Within PET-OMat-S (machine-learned potential), Sn$_3$GeSi (R3m) ((0001) plane strained biaxially by -1%) is found to have an energy difference ΔE with respect to the unstrained lattice of 2.007 meV atom⁻¹ and a mean in-plane stress (negative in compression) of -1.061 GPa.

Within EAM (force field), W$_3$Re (Pm$\bar{3}$n) ((001) plane strained biaxially by -3%) is found to have an energy difference ΔE with respect to the unstrained lattice of 26.08 meV atom⁻¹ and a mean in-plane stress (negative in compression) of -9.555 GPa.